Simulation summary

L12 FeNi3(311) surface, 6.3 Å thick film | PBEsol | computed band gap 0.0 eV
CrHfN in P4/nmm, substitutional iron on the chromium site (Fe_Cr), 1 out of 8 | PBEsol+DMFT | max. long-lived d moment (PM state) 0.899 Bohr magnetons | largest instantaneous d-electron local moment 2.140 Bohr magnetons
GeMn3(10-11) surface in P63/mmc, 6.0 Å thick film | HSE06 (remark: doubtful: it includes the strain energy of another functional's geometry) | surface formation energy 1.2 J m-2
Al6CuNi3 in P3m1 | SevenNet-0 (machine-learned potential) | shear modulus (VRH average) 38.55 GPa | VRH-averaged elastic modulus E 105.3 GPa | C11 179.3 GPa | C12 109.1 GPa | C13 93.79 GPa | C33 225.6 GPa
N5Nb3Ti2(010) surface in C2/m, 8.6 Å thick film | r2SCAN | mean NN distance 2.098 angstrom | slab thickness between the outermost nuclei 6.964 angstrom | minimum atomic pair distance r_min 2.014 angstrom
CaWO4 in C2/c, Zr substituting for Ca, 1 in 4 | optB88-vdW (remark: doubtful: the moment doesn't fit the electron count, so bands are partly filled on this k-mesh) | net magnetic moment of the simulation cell (spin only) 1.218 Bohr magnetons | maximum site-projected spin moment 0.713 Bohr magnetons
SrZnGa in Imm2, (100) surface, 9.2 Å film | r²SCAN+SOC | work function Φ 3.4 eV
vacancy-ordered double perovskite Rb2TiCl6 in Fm-3m | HSE06 | enthalpy of formation -1.9 eV atom⁻¹; vs experimental value: formation enthalpy = -1767 kJ/mol
GeV7 in I4/mmm, neutral antisite germanium on the vanadium sublattice (Ge_V) (site 2 of 3), calculated in a cell of 32 atoms | r2SCAN | DOS near EF (about ±0.4 eV) 0.982 states/eV per atom
Mg3BN3 (magnesium boron nitride) in P4/mmm, (110) surface plane, 4.4 Å thick film | HSE06 | surface formation energy 0.8 J m-2
TaMo3S7Te in P3m1, neutral Mo interstitial, 36-atom cell | HSE06 | DOS near EF (about ±0.4 eV) 0.176 states/eV per atom
AlGa3O4 in C2 | HSE06 | ΔE_mix vs. Immm GaO and Immm AlO -26.09 meV per atom
Al2GeO5(001) surface in Cmcm, 14.2 Å thick film | HSE06 | computed band gap 5.4 eV
Al4CoCuRu2, slab cut parallel to the (110) plane, roughly 8 angstroms thick | LDA | total magnetic moment per atom 0.0 Bohr magnetons per atom
Co4PtRh2 in R3m | PET-OMat-S (machine-learned potential) (remark: without LO-TO splitting) | highest phonon wavenumber at q = 0 (without LO–TO splitting) 268 cm-1
IrRh4Al5 in P4/mmm | SevenNet-l3i5 (machine-learned potential) | V/N 14 Å3/atom
Pd5SnGe in P4/mmm, neutral Pd vacancy (11-fold site), 28-atom cell, from the pure elements | r2SCAN | ΔEf 1.4 eV
Mn5Nb4Ta in P4/mmm | PBEsol | computed band gap 0.0 eV
Nb3Se8Ta in P-3m1 | r2SCAN | DOS near EF (about ±0.4 eV) 0.528 states/eV per atom
Ag2O4SiZn in Pc, substitutional rhenium on the zinc site (Re_Zn), 1 out of 4 | HSE06 | cell length a 5.379 angstrom | unit cell dimension b 5.493 angstrom | unit-cell edge length c 8.798 angstrom | average nearest-neighbor distance at the 4-coordinate dopant site 1.991 angstrom | volume change per atom 0.395 %
Al2FeRh3(101) surface in P4/mmm, 11.2 Å thick film | PBEsol | total magnetic moment per atom 0.7 Bohr magnetons per atom
Al5Cu4Ru in Cm, neutral copper-site vacancy (V_Cu) (next to 6 Al, 3 Cu and 1 Ru), calculated in a cell of 30 atoms | HSE06 | DOS near EF (about ±0.4 eV) 0.286 states/eV per atom
Al4IrNiRu2 in R-3m, neutral aluminum-site vacancy (V_Al) (14-fold site), calculated in a cell of 32 atoms | PBEsol | DOS near EF (about ±0.4 eV) 0.368 states/eV per atom
C8Nb3TaTi4 in C2/m, neutral titanium-site vacancy (V_Ti) (site 1 of 2), 48-atom cell, chemical potentials of the pure elements | HSE06 (remark: doubtful: it includes the strain energy of another functional's geometry) | ΔEf 7.0 eV